DFT results

hcp yttrium in P63/mmc, No. 194 by B3LYP -> spin moment per Y atom 0.37 μB